Simulation summary

Calculations on an O atom (neighbours Ga at 1.79 Å (which has 4 O), Zn at 1.96 Å (4 O), Zn at 1.99 Å (4 O), Zn at 2.38 Å (5 O)) in gallium zinc oxide (amorphous, 5 Ga per 1 Zn) (defect-free, quenched sample 6, 1 eV broadening, energy scale calibrated to ZnO's measured peak) with r²SCAN with a full core hole (remark: not checked against measurements; a learned potential made the glass) yield an absorption cross-section at the only O K-edge peak of 1.12 Mb.
Calculations on a Ga atom (bonded to 4 O; 3.63 Å from the defect) at interstitial H (charge -1; as H on metal; nearest metals Zn at 1.6 Å, Zn at 1.7 Å, Zn at 2.9 Å, Zn at 3.1 Å and Ga at 3.2 Å) in gallium zinc oxide (amorphous, 1 Ga per 2 Zn) with r²SCAN (remark: not checked against measurements; a learned potential made the glass; usually not the lowest form at this charge; without the cell's charged background, about 0.2 eV higher per unit of positive charge; with the core hole its sign may differ) yield a Ga 1s binding energy shift in the initial-state approximation, relative to the Ga mean in the pristine film of -0.41 eV and a ΔEB(Ga 1s, initial state) with respect to the same site in the defect-free cell of -0.08 eV.
Calculations on gaseous Mg(O2CH) (name: (formato)magnesium) with binary-encounter-Bethe (BEB) theory on G0W0 levels//ωB97X-D3(BJ) (remark: not checked against measurements) yield a 50 eV total electron ionisation (EI) cross-section of 7.49 Å², a 70 eV total electron ionisation (EI) cross-section of 7.88 Å², a 100 eV total electron ionisation (EI) cross-section of 7.70 Å², a 200 eV total electron ionisation (EI) cross-section of 6.23 Å², a 500 eV total electron ionisation (EI) cross-section of 3.74 Å² and a 1000 eV total electron ionisation (EI) cross-section of 2.29 Å².
Calculations on the (Sr_{Hf}–Li_{i}) defect complex in m-hafnia (net spin 1 μB at charge +2 and 0 μB at charge +1) with DD-r²SCAN (remark: the host itself traps this carrier about as well) yield a (2+/+) CTL above the VBM of 0.80 eV and a (2+/+) CTL below the CBM of 5.78 eV.
Calculations on a P atom (in C4H10O2P; bonded to 2 O and C, and to W of the surface) of reacted BuPO3H2 (split into C4H10O2P (on W) and OH (on W)) on clean W(110) surface (coverage 0.67 per nm²) with PBEsol ΔSCF on r²SCAN+rVV10 geometries (remark: not checked against measurements; other products may be lower) yield a core-level P 2p3/2 binding-energy shift (relative to P bonded to 3 O and C in gaseous BuPO3H2, after adding the adsorbate-free surface's work function) of -2.37 eV.
Calculations on Mg on Al's site in Ta2AlC (P63/mmc) with r²SCAN yield a Mg site moment, m(Mg) of 0 μB, a trace of the relaxation volume tensor of 3.7 Å3, a minimum Mg-Ta distance of 2.88 Å and a minimum Mg-Al distance of 3.05 Å.
Calculations on OH on F/H-terminated AlN(10-10) (one F atop every surface Al, one H atop every surface N) (coverage 1.08 per nm², intact) with r²SCAN+rVV10 (remark: a bond of the surface opens) yield an adsorbate net charge from Bader analysis of -0.87 e, a change in vacuum level on adsorption of -1.00 eV and an adsorbate magnetic moment, Hirshfeld spin analysis, magnitude of 0.00 μB.
With HSE06 (relaxed in HSE06) + transition-state theory with r²SCAN prefactors, we obtain for interstitial H in amorphous In-Ga oxide (In:Ga = 1:1) (180-atom sample no. 8) (remark: a learned potential made the glass; the activation energy is too high, to judge by measurements) a lg(D0 / cm² s⁻¹), charge state +1, Arrhenius fit over 100–400 °C of -1.0.
With r²SCAN, we obtain for W_Ga+H near the a-SiO2/a-InGaZnO4 interface (model 2) (1.8 Å into the amorphous InGaZnO4 from interface 1) (remark: one site in one model; includes a wider rearrangement of the stack; an unsure charge correction; the passivant doesn't stay bonded at the defect; not checked against measurements) a binding energy of H relative to interstitial H at 5.0 Å into the amorphous InGaZnO4, positive for bound, EF at the a-InGaZnO4 VBM of -0.17 eV, an E_bind (> 0 if bound) relative to interstitial H 5.0 Å into amorphous InGaZnO4, EF at mid-gap (a-InGaZnO4) of -0.17 eV and an energy to release H to an interstitial site 5.0 Å into amorphous InGaZnO4, Fermi level at the CBM of amorphous InGaZnO4 of -0.17 eV.
With G₀W₀@r²SCAN + r²SCAN relaxation energies, we obtain for a Pt_{Zr} center in HZO (P-1) (an ordered alloy) (remark: spin-orbit coupling matters here, and is left out; less sure for a partly filled d or f shell; an unsure finite-size correction; the host's gap may be too narrow; not converged with the cell's size; not checked against measurements) a (2-/4-) CTL above the VBM of 4.81 eV.
With r²SCAN+rVV10, we obtain for an antiparallel bilayer of GaSe-type AlS on PtS2 midway between AbC AccA and AbC BaaB stacking (sites lettered from the bottom, anions in capitals, strained to a common lattice) (remark: not checked against measurements) an energy relative to AbC AccA stacking of 15.95 meV per unit cell, a perpendicular distance between facing atomic planes of neighbouring layers of 3.231 Å and a dipole potential step (upper vacuum relative to lower vacuum) of 154.6 mV.
With B3LYP-D4/C-PCM, we obtain for TS2 for the aqueous acid hydrolysis of the Si-N bond in the Si(NH2)3-NH2 silicon nitride cluster by H3O⁺ (2 further explicit waters, etchant at 1 mol/L, associative path; at this point: 3 H transfers) an interatomic distance r(Si-N) for the bond to the departing group of 1.788 Å and a magnitude of the imaginary wavenumber of 601 cm⁻¹.
Calculations on one Cs atom on suspended single-layer 1T-ZrS2 with a closest-spaced pair of V_S, one per face (where it lands, in a periodic sheet of 46 atoms) with r²SCAN+rVV10 yield an E_HOMO vs. vacuum level on the side with the atom of -4.11 eV and a LUMO energy referenced to vacuum at the atom-bearing face of -3.97 eV.
Calculations on a gain peak (mostly the symmetric C-H stretch of CH3 bonded to N) in the infrared difference spectrum (after less before, reacting groups only, field normal to the surface, 20 cm-1 line width) of the step O-H* + HfCp(NMe2)3 → O-Hf(NMe2)3* + CpH on hydroxylated α-cristobalite SiO2(101) (single silanols, 4.9 OH/nm²) (1.6 nm² cell) with r²SCAN+rVV10 (remark: such values missed their lab check in r2SCAN+rVV10; the product may have lower forms) yield a vibrational frequency in the harmonic approximation of 2933 cm⁻¹.
Calculations on the (C_{S}–C_{S}) defect complex in molybdenite (molybdenum disulphide) (P63/mmc) (2H polytype, at the measured lattice, charge -1, D3h symmetry, local vibrational mode: the highest of 5, shared by the defect's C and C) with PBEsol yield a vibrational frequency in the harmonic approximation of 721 cm⁻¹.
Calculations on Ge–Ge bond rupture on HF2⁻ attack in aqueous medium (germanium represented by the cluster GeH2(GeH3)–GeH3) (4 further explicit waters, etchant at 1 mol/L, direct path with no adduct) with ωB97M-V/SMD//B3LYP-D4 (remark: this method missed its lab check; the change with temperature is unreliable; rough, as its top isn't a saddle; ωB97M-V's barriers for Ge and SiGe are far above those from measured etch rates) yield a free energy of activation ΔG_act (80 °C, max. rise from reactants or any prior minimum) of 151.7 kJ/mol and a log10 of the per-bond transition state theory rate in s⁻¹ at 80 °C in 1 M etchant of -9.6.
Calculations on an O atom (bonded to 2 Ga and 1 Zn; 3.23 Å from the defect) at an O vacancy (charge +2; the missing O was bonded to 2 Ga and 1 Zn; nearest metals Ga at 2.3 Å, Zn at 2.4 Å, Ga at 2.6 Å, Ga at 3.5 Å and Ga at 3.6 Å) in non-crystalline In–Ga–Zn oxide with [In]:[Ga]:[Zn] = 1:4:1 with LAK on r²SCAN geometries (remark: such values missed their lab check; a learned potential made the glass) yield a C_Q (e²qQ/h) of ¹⁷O of 5.48 MHz.
With HSE06, we obtain for the (S_{O}–v_{O}) defect complex in β-gallium(III) oxide (charge +1, spin 1/2, on the O site with 3 Ga at a mean 1.91 Å and the O site with 3 Ga at a mean 1.91 Å, about C1 symmetry, nucleus: Ga with 5 O at 1.90 to 2.02 Å, 3.54 Å from the atom with the most spin) (remark: this charge is never the stable one) a ⁶⁹Ga nuclear quadrupole coupling eQV_zz/h of 27.8 MHz, an EFG asymmetry parameter η of 0.10, a site spin magnetisation (Voronoi-cell integration) of 0.058 electrons, a Ns↑ − Ns↓ in the atom's PAW sphere of 0.005 electrons, a p-orbital spin population in the atom's PAW sphere of 0.007 electrons and an atomic d spin population ρd (PAW sphere) of 0.004 electrons.
Calculations on the reaction AlH3(N(CH3)3)* → AlH3* + N(CH3)3* on Al-terminated Al3Ti(110) precovered with 10.0 Cl per nm² (1.4 nm² cell) with optB88-vdW//rev-vdW-DF2 (remark: the same calculation in rev-vdW-DF2 missed its lab check on clean surfaces' barriers; the surface itself rearranges; an adsorbed state may be short-lived; it may split as it lands; the layer has a lower arrangement that the search missed; the barrier may be too high, as the path starts above the reactants' lowest state; the saddle has no imaginary mode on a rigid slab; the layer rearranges into a higher form than its reference, and a lower one may exist; may include a further rebuilding of the surface) yield an energy barrier for the surface reaction from the adsorbed initial state of 1.98 eV.
Calculations on an Au_{In} center in indium aluminum arsenide In3AlAs4 (P-43m) (an ordered alloy) with HSE06 (remark: a charge may not be stable) yield a lowest stable charge state of -2 e.
With HISS, we obtain for a Cu_{Al} center in rhombohedral perovskite LAO (net spin 2 μB at charge 0 and 1 μB at charge -1) (remark: such values missed their lab check) a Franck–Condon shift dFC in charge state 0, from the geometry of charge state -1 of 1.12 eV, a HR factor, q = 0, starting at the q = -1 geometry of 24, a ħω_eff, charge state q = 0, along the 0/-1 configuration coordinate of 40 meV, a Franck–Condon shift dFC in charge state -1, from the geometry of charge state 0 of 1.20 eV, a HR factor, q = -1, starting at the q = 0 geometry of 25 and a ħω_eff, charge state q = -1, along the 0/-1 configuration coordinate of 41 meV.
With rev-vdW-DF2, we obtain for an ordered monolayer of the sulfonic acid C6H6O3S (R-SO3H → RSO3* + H*, R = phenyl, H* on a surface anion) on bare tetragonal SrTiO3(001), SrO-ended (4.95 molecules per nm², 3 per cell) (remark: this kind of calculation missed its lab check; such changes were mostly too negative; includes a rearrangement of the surface) a ΔΦ (vacuum level shift, no band bending) of 1.26 eV.
Calculations on an As_{i} center in zinc-blende gallium arsenide (F-43m) (net spin 0 μB at charge +1 and 1 μB at charge 0, in a metastable form at charge +1) with HISS yield a ΔQ in the one-dimensional configuration coordinate diagram (+1/0) of 5.09 amu^½ Å and a maximum atomic displacement between charge states +1 and 0 of 0.30 Å.
With BEEF-vdW on rev-vdW-DF2 geometries, we obtain for an ordered monolayer of the alkene C10H20 (Ge-H* + R-CH=CH2 → Ge-CH2CH2R*, R = octyl) on Ge(111):H (1 H per topmost Ge) (remark: not checked against measurements; a small difference, which magnifies errors) a reaction energy per additional molecule as coverage goes from 3.61 to 4.81 nm⁻² (negative if favourable) of -1.5 eV.